Calculated properties

formula; symmetry; method; result
DyFe2Ge2; I4/mmm; r²SCAN; "resistivity times mean free path along worst axis 20.4 ×10⁻¹⁶ Ω m²; spin polarisation of current 65 %"
ordered SrPdGa₀.₅Al₀.₅; Ibam; r²SCAN; resistivity times mean free path along worst axis 46.8 ×10⁻¹⁶ Ω m²
Chevrel-phase DyMo₆S₈; -; r²SCAN; resistivity times mean free path along worst axis 98.1 ×10⁻¹⁶ Ω m²
SrMgPdSi₂; I4̄m2; r²SCAN; resistivity times mean free path along worst axis 18.4 ×10⁻¹⁶ Ω m²